DFT results

formula & space group & case & theory & remark & result \\
\hline
orthorhombic Ag2AlBaSe4 & I222 & - & r²SCAN+SOC & doubtful: it includes the strain energy of another functional's geometry & formation energy per atom -1.01 eV atom⁻¹ \\
Ti2Si & P63/mmc & (10-10) surface, 7.6 Å film & LDA & doubtful: it includes the strain energy of another functional's geometry & γ_surf 2.71 J m⁻² \\
Zr2ZnSi & Amm2 & (010) surface, 9.5 Å film & GGA-PBEsol & - & calculated energy gap 0.00 eV \\
YScO3 & Pnma & - & GGA-PBEsol & - & mean atomic volume 12.1 Å³ per atom \\